crystal & symmetry & case & theory & remark & result \\
\hline
YOs$_{2}$Al$_{2}$B & P4/mmm & - & HSE06 & - & calculated electronic band gap 0.00 eV \\
SiAs (silicon arsenide) & I4mm & on the lattice of GeAs & PET-OMat-S (machine-learned potential) & without LO-TO splitting & maximum zone-center phonon frequency (no LO-TO splitting) 311 1/cm \\